First-principles data

Formula & Theory & Remark & Result \\
\hline
two H at a single O vacancy site in amorphous In Ga Zn oxide with In, Ga and Zn in the atomic ratio 1:3:6 & HISS & a learned potential made the glass; not checked against measurements; a larger cell would probably lower r2SCAN's barrier at some sites & standard deviation over sites of the lowest single-hop barrier (charge 0, from two H on metals to H2) 0.38 eV \\
interstitial O in amorphous InGaZnO4 of low density (4.75 g/cm³) & HSE06 hybrid DFT & a learned potential made the glass; not checked against measurements; a lower hop is often missed & standard deviation over sites of the lowest single-hop barrier (charge -2, the spare oxide ion moves on) 0.26 eV \\
interstitial H in amorphous In2O3 (in cells of 150 atoms) & HSE06 (relaxed in HSE06) & a learned potential made the glass; not checked against measurements; in r2SCAN it would probably ionise first at most sites; a larger cell would probably lower r2SCAN's barrier at most sites & standard deviation over sites of the lowest single-hop barrier (charge -1, H moves among the metals) 0.33 eV \\
oxygen vacancy in amorphous Sn–Zn–O (Sn:Zn = 1:1) & HSE06 hybrid DFT & a learned potential made the glass; not checked against measurements & standard deviation over sites of the lowest single-hop barrier (charge +2, the vacancy moves) 0.28 eV \\